When Hf<sub>3</sub>ZrN<sub>2</sub>S<sub>2</sub> (space group P3m1, no. 156) is calculated with DFT-r2SCAN, the density of states within about 0.2 eV of the Fermi level is 0.385 states/eV per atom.

When Ni<sub>3</sub>Zn<sub>3</sub>Al (space group R-3m, no. 166) is calculated with HISS (remark: doubtful), the density of states within about 0.2 eV of the Fermi level is 0.241 states/eV per atom.

When Fe<sub>5</sub>Ga (space group Cmmm, no. 65) ((001) in-plane biaxial strain of +1.6%, no out-of-plane cell relaxation) is calculated with r2SCAN+rVV10, the density of states within about 0.2 eV of the Fermi level is 0.501 states/eV per atom, the spin polarisation near the Fermi level is -33.27 % and the largest spin moment on one atom is 2.868 μB.

When V2Pd (space group P4/nmm) is calculated with DFT-HSE06, the density of states within about 0.2 eV of the Fermi level is 0.618 states/eV per atom.

When HfTaW<sub>2</sub>C<sub>4</sub> (space group Cmmm, no. 65) is calculated with DFT-PBEsol, the density of states within about 0.2 eV of the Fermi level is 0.352 states/eV per atom, the shear modulus (Hill average) is 215.5 GPa, the Young's modulus (Hill average) is 534.0 GPa, the Poisson's ratio (Hill average) is 0.239, the longitudinal speed of sound in a polycrystal is 6.499 km/s and the transverse speed of sound in a polycrystal is 3.805 km/s.

When Zr<sub>3</sub>AuAl<sub>3</sub>Si<sub>2</sub> (space group P-62m, no. 189) is calculated with HSE12s+SOC, the density of states within about 0.2 eV of the Fermi level is 0.433 states/eV per atom.

When FePtF<sub>6</sub> (space group R-3, no. 148) is calculated with r2SCAN+rVV10, the density of states within about 0.2 eV of the Fermi level is 0.298 states/eV per atom, the spin polarisation near the Fermi level is -100 % and the largest spin moment on one atom is 3.934 μB.

When ThCr2Si2-type SrRh<sub>2</sub>As<sub>2</sub> (+1.2% [001] uniaxial strain) is calculated with DFT-HSE06, the density of states within about 0.2 eV of the Fermi level is 0.357 states/eV per atom, the energy relative to the unstrained cell is 0.590 meV/atom and the uniaxial stress, positive in tension is 0.897 GPa.

When TaSi<sub>4</sub>C<sub>4</sub>Sn (space group P3m1, no. 156) is calculated with DFT (LDA), the density of states within about 0.2 eV of the Fermi level is 0.399 states/eV per atom.

When NbPd<sub>6</sub>Ga (space group P4/mmm, no. 123) (constrained to the NbNi<sub>6</sub>Ga lattice) is calculated with DFT (LDA), the density of states within about 0.2 eV of the Fermi level is 0.165 states/eV per atom.

We ran DFT-r2SCAN on Ta2AuAl (space group Cmm2) and found that its density of states within about 0.2 eV of the Fermi level is 0.461 states/eV per atom, its mean Fermi velocity is 4.316 10⁵ m/s, its Drude plasma energy (mean over directions) is 4.203 eV and its resistivity times mean free path, ρλ (mean over directions) is 15.85 10⁻¹⁶ Ω m².

We ran PBEsol+SOC on Nb<sub>3</sub>Co<sub>2</sub>Cu (space group P-3m1, no. 164) and found that its density of states within about 0.2 eV of the Fermi level is 0.865 states/eV per atom.

We ran r2SCAN-L on Hf<sub>2</sub>CP (space group P6<sub>3</sub>/mmc, no. 194) and found that its density of states within about 0.2 eV of the Fermi level is 0.376 states/eV per atom.

When W<sub>8</sub>NbMo (space group P-1, no. 2) (biaxially strained by -4.5% in the (001) plane) is calculated with DFT-PBEsol, the density of states within about 0.2 eV of the Fermi level is 0.453 states/eV per atom, the energy relative to the unstrained cell is 118.1 meV/atom and the mean in-plane stress, positive in tension is -27.49 GPa.

When Zr<sub>2</sub>WTa<sub>3</sub> (space group R-3m, no. 166) is calculated with r2SCAN+rVV10+SOC, the density of states within about 0.2 eV of the Fermi level is 1.353 states/eV per atom.

When MoV<sub>2</sub>S<sub>6</sub> (space group R-3, no. 148) is calculated with vdW-DF-cx, the density of states within about 0.2 eV of the Fermi level is 0.561 states/eV per atom.

We ran TASK on LiRhTe2 (space group P-3m1) and found that its density of states within about 0.2 eV of the Fermi level is 0.134 states/eV per atom.

When SnGe4C (space group I-4m2) (+1.5% biaxial strain in the (001) plane, other dimensions held) is calculated with PBEsol+SOC (remark: doubtful: the average over energy may be far from the value at the Fermi level itself, and can even change the other way), the density of states within about 0.2 eV of the Fermi level is 0.213 states/eV per atom.

When SmGaSe<sub>2</sub> (space group Pm, no. 6) is calculated with DFT-PBEsol, the density of states within about 0.2 eV of the Fermi level is 2.200 states/eV per atom, the mean Fermi velocity is 0.738 10⁵ m/s, the spin polarisation near the Fermi level is 86.37 % and the largest spin moment on one atom is 5.430 μB.

We ran AM05 on MgAu<sub>2</sub>ZnIn (space group P3m1, no. 156) and found that its density of states within about 0.2 eV of the Fermi level is 0.259 states/eV per atom.

When NiCu<sub>2</sub> (space group P-3m1, no. 164) is calculated with DFT (LDA), the density of states within about 0.2 eV of the Fermi level is 0.559 states/eV per atom and the mean Fermi velocity is 4.981 10⁵ m/s.

When TaPt<sub>2</sub> (space group Immm, no. 71) is calculated with HSEsol, the density of states within about 0.2 eV of the Fermi level is 0.402 states/eV per atom and the mean Fermi velocity is 7.716 10⁵ m/s.

When ZrSnSeTe<sub>3</sub> (space group P3m1, no. 156) is calculated with DFT-HSE06, the density of states within about 0.2 eV of the Fermi level is 0.363 states/eV per atom.

We ran r2SCAN+SOC on BaAg<sub>3</sub>Si (space group R3m, no. 160) and found that its density of states within about 0.2 eV of the Fermi level is 0.336 states/eV per atom.

When Ti<sub>4</sub>RhAu<sub>3</sub> (space group I4/mmm, no. 139) is calculated with WC, the density of states within about 0.2 eV of the Fermi level is 1.100 states/eV per atom.

We ran r2SCAN+rVV10 on TiPdGe (space group P-62m, no. 189) and found that its density of states within about 0.2 eV of the Fermi level is 0.475 states/eV per atom.

When HfZr<sub>3</sub>C<sub>2</sub>As<sub>2</sub> (space group P3m1, no. 156) is calculated with DFT-PBEsol (remark: doubtful: the average over energy may be far from the value at the Fermi level itself, and can even change the other way), the density of states within about 0.2 eV of the Fermi level is 0.621 states/eV per atom.

When CaMgZn<sub>2</sub>Al (space group I-4m2, no. 119) (biaxially strained by -0.75% in the (001) plane) is calculated with DFT-HSE06, the density of states within about 0.2 eV of the Fermi level is 0.412 states/eV per atom, the energy relative to the unstrained cell is 0.625 meV/atom and the mean in-plane stress, positive in tension is -0.525 GPa.

We ran DFT-PBEsol on InZn (space group Pmmn) (on the lattice of InSn) and found that its density of states within about 0.2 eV of the Fermi level is 0.447 states/eV per atom, its mean Fermi velocity is 10.57 10⁵ m/s, its Drude plasma energy (mean over directions) is 8.621 eV and its resistivity times mean free path, ρλ (mean over directions) is 8.481 10⁻¹⁶ Ω m².

When VPd2Zn (space group P4/mmm) (on the lattice of VPd2Au) is calculated with LDA+SOC, the density of states within about 0.2 eV of the Fermi level is 0.634 states/eV per atom and the mean Fermi velocity is 4.091 10⁵ m/s.

When LaHfNi (space group P4/nmm, no. 129) is calculated with r2SCAN-L, the density of states within about 0.2 eV of the Fermi level is 0.874 states/eV per atom.

We ran DFT-PBEsol on Ti2ZrN3 (space group I4/mmm) and found that its density of states within about 0.2 eV of the Fermi level is 0.374 states/eV per atom, its shear modulus (Hill average) is 175.7 GPa, its Young's modulus (Hill average) is 434.6 GPa, its elastic constant C11 is 513.1 GPa, its elastic constant C12 is 214.8 GPa and its elastic constant C13 is 114.4 GPa.